Calculations on the reaction Al(iPr-amd)Cl* → AlCl* + iPr-amd* on Al/Cu-terminated θ-CuAl2(101) (iPr-amd: N,N'-diisopropylacetamidinate) with optB88-vdW//rev-vdW-DF2 (remark: the same calculation in rev-vdW-DF2 missed its lab check) yield an energy barrier for the surface reaction from the adsorbed initial state of 1.38 eV.
Calculations on the ligand transfer F* + SiCl3(CH3) → Cl* + SiFCl2(CH3), which hands Cl to a top In atom (originally bonded to 6 F) on InF3 surface with (01-12) orientation (surface area of 1.17 nm² per cell) with transition-state theory on HSE06-D3(BJ)//r2SCAN+rVV10 (remark: r2SCAN+rVV10 missed its lab check on barriers) yield a log10 of the rate in s⁻¹ at which a free site reacts over the barrier with the gas at 1 Torr, 150 °C of 2.4, a log10 of the rate in s⁻¹ at which a free site reacts over the barrier with the gas at 1 Torr, 250 °C of 2.2, a log10 of the rate in s⁻¹ at which a free site reacts over the barrier with the gas at 1 Torr, 350 °C of 2.0, a log10 of the rate coefficient in s⁻¹ for crossing the activation barrier from the adsorbed state, 150 °C of 8.7, a log10 of the rate coefficient in s⁻¹ for crossing the activation barrier from the adsorbed state, 250 °C of 9.5 and a log10 of the rate coefficient in s⁻¹ for crossing the activation barrier from the adsorbed state, 350 °C of 10.0.
With r2SCAN, we obtain for an H atom (neighbours Ga at 1.66 Å (which has 2 O), In at 2.06 Å (4 O); nearest O at 2.54 and 2.75 Å) at an O vacancy holding one H (charge 0; as H on metal; the missing O was bonded to 1 In, 1 Ga and 1 Zn; nearest metals Ga at 1.3 Å, Zn at 2.2 Å, In at 2.3 Å, In at 3.1 Å and Ga at 3.5 Å) in amorphous InGaZnO4 quenched at 270 K/ps (remark: a learned potential made the glass; it may ionize in a larger cell; this form is never the stable one in HSE06) a s-projected atomic spin population (PAW sphere) of 0.055 electrons.
With r2SCAN, we obtain for the (100) facet of PdSi in No. 62 (MnP-type structure, axes b < a < c, 16.7 Å slab, relaxed in the 1×1 cell, a corrugated cut whose sides interlock by 0.03 Å, with Pd outermost on both sides) an E_vac − E_F of 5.11 eV.
Calculations on the band of the rock of GeH3 bonded to Si (mixed with the motion of the slab's own bonds; 2 modes per cell) at the reacting site after the step GeH4(g) → GeH3* + H* (at the two atoms of one dimer (bare Si and bare Sn)) on bare Si(001) slab with the (2×1) reconstruction (in-plane cell area of 2.4 nm²) with r2SCAN+rVV10 (remark: not checked against measurements; the product may have lower forms) yield an infrared band strength per cell for out-of-plane polarisation of 1.9 km/mol.
Calculations on the (B_{Al} + Li_{Al}) complex in AlN (charge 0, spin 1, about C1 symmetry, nucleus: Al with 4 N at 1.87 to 1.96 Å, 1.96 Å from the atom with the most spin) with HSE06 (remark: the isotropic part lacks core polarization) yield a ²⁷Al Fermi contact coupling A_iso of -12.5 MHz and a b(²⁷Al) = (A_∥ − A_iso)/2 of 0.42 MHz.
Calculations on an ordered alloy with Bi substituting for 1 of 8 P atoms in InP in No. 216 (In8P7Bi (F-43m), uncharged cell, stretched in the [111] direction with all other strains free to relax) with r2SCAN yield a length of the most stretched In–P bond at 12.5% tensile strain of 2.901 Å, a length of the most stretched In–P bond at 15% tensile strain of 3.024 Å, a length of the most stretched In–P bond at 16.2% tensile strain of 3.097 Å and a length of the most stretched In–P bond at 17.5% tensile strain of 3.204 Å.
With r2SCAN+rVV10 on rev-vdW-DF2 geometries, we obtain for an ordered monolayer of the thiol C10H5F17S (R-SH → RS* + ½ H2, R = 1H,1H,2H,2H-perfluorodecyl) on bare WC(0001), ending in W (2.28 molecules per nm², 1 per cell) (remark: not checked against measurements) a reaction energy per molecule relative to the uncoated surface and gas-phase molecules (negative = favorable) of -3.64 eV and a bare-substrate work function of 5.15 eV.
Calculations on the reaction O-H* + V(NEtMe)4 → O-V(NEtMe)3* + HNEtMe (first ligand exchange) on alpha-cristobalite SiO2 (101) surface, single silanol coverage 4.9 /nm² (A = 1.63 nm² per surface cell) with r2SCAN+rVV10 (remark: the saddle covers only a later part of the step) yield a d(H–N) at the TS (bond formed) of 1.04 Å, a d(V–O) at the TS (bond formed) of 2.78 Å, a transition-state interatomic distance of the O–H bond broken in the reaction of 1.75 Å, a transition-state interatomic distance of the V–N bond broken in the reaction of 2.10 Å and a lower bound on the imaginary frequency of the transition state of 47 cm^-1.
Calculations on SiH2I2* ⟶ SiH2I* + I* on a 10.1 nm⁻² F-precovered, Si-terminated RhSi(011) surface (MnP type, b < a < c) (in-plane cell area 1.58 nm²) with harmonic transition-state theory on r2SCAN+rVV10//rev-vdW-DF2 (remark: the same calculation in rev-vdW-DF2 missed its lab check on clean surfaces' barriers; the surface itself rearranges; the layer rearranges into a lower form than its reference; the layer has a lower arrangement that the search missed; the barrier may be too high, as the path starts above the reactants' lowest state; counts from the reactant's rearranged layer; the top may be too high, as its layer is in a higher form than the reactant's; may include a further rebuilding of the surface) yield a 200 °C forward rate constant, log10(k/s⁻¹) of -24.6, a 300 °C forward rate constant, log10(k/s⁻¹) of -18.2 and a 400 °C forward rate constant, log10(k/s⁻¹) of -13.8.
Calculations on an O atom (bonded to 2 In and 1 Ga; 1.89 Å from the defect) at interstitial H (charge +1; as a hydroxyl; nearest metals Ga at 2.5 Å, In at 2.5 Å, Ga at 2.7 Å, In at 2.7 Å and Ga at 3.0 Å) in amorphous indium gallium oxide with an atomic In:Ga ratio of 3:1 with r2SCAN (remark: not checked against measurements; a learned potential made the glass; includes a lasting rearrangement of the glass; without the cell's charged background, about 0.2 eV higher per unit of positive charge; with the core hole its sign may differ) yield an O 1s BE shift (initial state only) vs. mean O BE of the defect-free film of 0.48 eV and an initial-state O 1s core-level shift (CLS) from the same atom's binding energy in the pristine structure of 0.48 eV.
With HSE06-D3//r2SCAN+rVV10, we obtain for Hf(NMe2)4 adsorbed on hydroxylated monoclinic ZrO2(001), with 7.5 bridging OH per nm² (coverage 0.93 per nm², reacted: HfC8H26N4 (with H2 from the surface, on O)) (remark: not checked against measurements; other products may be lower) a reactive adsorption energy from the gas (negative if exothermic) of -3.27 eV.
With harmonic transition-state theory on rev-vdW-DF2, we obtain for decomposition of adsorbed Al(CH3)F2 to adsorbed AlF2 and adsorbed CH3 on the Pt(111) surface (remark: this method missed its lab check on barriers) a log10(k_rev/s⁻¹) at 300 °C, per site at unit coverages of 8.4 and a log10 of the fraction of gas-phase collisions with the surface that lead to reaction at 300 °C of 0.0.
With optB88-vdW//rev-vdW-DF2, we obtain for H2 on Al/Ni-terminated NiAl(110) in the presence of preadsorbed iodine (7.5 × 10¹⁴ atoms/cm²) (in-plane cell area 0.94 nm²) (remark: a rough estimate, and no saddle) a barrier to passage of the molecule through the surface layer, measured from the gas phase of 0.77 eV.
Calculations on the reaction Al(C2H5)3* → Al(C2H5)2* + C2H5* on Al-terminated RuAl(100) precovered with 7.4 CO per nm² (in-plane cell area 1.07 nm²) with harmonic transition-state theory on optB88-vdW//rev-vdW-DF2 (remark: the same calculation in rev-vdW-DF2 missed its lab check on clean surfaces' barriers; the layer rearranges into a lower form than its reference; the barrier may be too high, as the path starts above the reactants' lowest state; the surface itself rearranges; the layer rearranges into a higher form than its reference, and a lower one may exist; an earlier saddle may be higher; may be too fast, as any rise to the separated fragments isn't counted) yield a 200 °C forward rate constant, log10(k/s⁻¹) of 3.6, a 300 °C forward rate constant, log10(k/s⁻¹) of 5.1 and a 400 °C forward rate constant, log10(k/s⁻¹) of 6.2.
Calculations on Ge diffusion along the Σ7 (21-30)[0001] symmetric tilt grain boundary in hcp Ru with RPBE (remark: the same calculation in r2SCAN missed its lab check; may depend on the cell's width) yield an activation energy in the easiest direction minus the bulk value of -2.01 eV and a Q_gb,min − Q_bulk + E_seg of -3.15 eV.
Calculations on Pt on Nb's site in Nb2N in P-31m with PBEsol on r2SCAN geometries (remark: not checked against measurements) yield a heat of solution of platinum (references: bulk Pt and bulk Nb) of 2.52 eV.
Calculations on the etch step (*Ge)GeBr3 + Br(g) → *Ge• + GeBr4(g) (Br• breaking the last Ge-Ge back bond; once the site has reacted with 2 HBr) on dimer-reconstructed Ge(100)-(2×1) surface with each dimer atom capped by one H (surface area of 1.28 nm² per cell) with r2SCAN+rVV10 (remark: a structure isn't fully relaxed; without the halogen atom's spin-orbit coupling) yield a ZPE correction to the reaction energy (separated reactants → separated products) of 0.00 eV.
With PBE0-D3(BJ)//ωB97X-D3(BJ), we obtain for the gas-phase protolysis TaH2(CH3O)Cp2 + CH3OH → TaH(CH3O)2Cp2 + H2 (remark: the same calculation in ωB97M-V missed its lab check on transition metals' reaction enthalpies) a ΔH_rxn at 298 K of -40.5 kJ/mol.
Calculations on CO2* → CO* + O* over Ir(211) with a CO precoverage of 7.3 per nm² (in-plane cell area 1.09 nm²) with harmonic transition-state theory on optB88-vdW//rev-vdW-DF2 (remark: the same calculation in rev-vdW-DF2 missed its lab check on clean surfaces' barriers; the layer rearranges into a higher form than its reference, and a lower one may exist; the layer has a lower arrangement that the search missed; the barrier may be too high, as the path starts above the reactants' lowest state; counts from the reactant's rearranged layer) yield a log10(k_rev/s⁻¹) at 300 °C, per site at unit coverages of -1.8.
With harmonic transition-state theory on rev-vdW-DF2, we obtain for Ti(CH3)Cl3(ads) → TiCl3(ads) + CH3(ads) on Si-terminated TiSi2(111) (C54 phase) precovered with 10.3×10¹⁴ Cl atoms/cm² (in-plane cell area 1.36 nm²) (remark: this method missed its lab check on clean surfaces' barriers; the layer has a lower arrangement that the search missed; the surface itself rearranges; counts from the reactant's rearranged layer; may include a further rebuilding of the surface; may be too fast, as any rise to the separated fragments isn't counted) a log10 of the unblocked reaction probability per gas-surface encounter at 300 °C (no blocking by the layer) of -12.7.
With r2SCAN, we obtain for an In atom (bonded to 6 O; 3.38 Å from the defect) at an O vacancy holding one H (charge -1; as H on metal; the missing O was bonded to 2 In and 2 Ga; nearest metals Ga at 1.9 Å, In at 2.1 Å, In at 2.2 Å, Ga at 2.3 Å and Ga at 3.6 Å) in amorphous indium gallium oxide with an atomic In:Ga ratio of 1:1 (remark: such values missed their lab check, which had only other elements; a learned potential made the glass; metals trap two of the electrons, and in HSE06 such forms are almost never as stable as charge +1; the sign means little, as η is near 1) a ¹¹⁵In quadrupole coupling C_Q (eQV_zz/h) of 192 MHz and a η (EFG) of 0.98.
Calculations on the short-circuited TiB2(0001)/Pca2_1-ZrO2(001)/TiB2(0001) heterostructure with each electrode terminated by its B plane (8 cation planes thick, AlB2-type TiB2 strained to fit the film, abrupt single-domain model, polarization counted from cubic fluorite, at the interface that the polarization points toward) with r2SCAN+rVV10 (remark: not checked against measurements; the film reconstructed here) yield a density of atomic contacts across the interface between film-side Zr and electrode-side Ti of 5.0 per nm², a d_min(Zr_film–Ti_electrode) of 3.56 Å and an average Zr(film)–Ti(electrode) contact distance of 3.75 Å.
Calculations on Sr on La's site next to a vacancy of O in hexagonal La2O3 in P-3m1 (in its lowest form at each charge) with HSE06 (remark: not checked against measurements) yield a formation energy change ΔE_form at the VBM for defect charge -1 and a -1.5% hydrostatic change in cell volume of 104 meV, a formation energy change ΔE_form at the VBM for defect charge -1 and a +1.5% hydrostatic change in cell volume of -114 meV, a strain-induced shift in formation energy under -2% in-plane biaxial strain on (001), q = -1, E_F = E_VBM of 128 meV, a strain-induced shift in formation energy under +2% in-plane biaxial strain on (001), q = -1, E_F = E_VBM of -274 meV, a strain-induced shift in formation energy for the lowest-energy defect orientation, uniaxial stress along [100], -1% strain, q = -1, E_F = E_VBM of -23 meV and a strain-induced shift in formation energy for the lowest-energy defect orientation, uniaxial stress along [100], +1% strain, q = -1, E_F = E_VBM of -42 meV.